Calculations on Bi on Be's site in wurtzite BeO [P63mc] with HSE06 hybrid DFT yield a distance from the Bi atom to its nearest neighbour, O (charge 0) of 2.12 Å, a displacement of the Bi atom from the lattice site (charge 0) of 0.17 Å, a distance from the Bi atom to its nearest neighbour, O (charge -1) of 2.15 Å, a displacement of the Bi atom from the lattice site (charge -1) of 0.26 Å, a distance from the Bi atom to its nearest neighbour, O (charge -2) of 2.15 Å and a displacement of the Bi atom from the lattice site (charge -2) of 0.29 Å.